[HSE06] Cs2Ga2Bi2O (space group C2/m): mean distance from Bi to its 3 nearest neighbours = 2.838 Å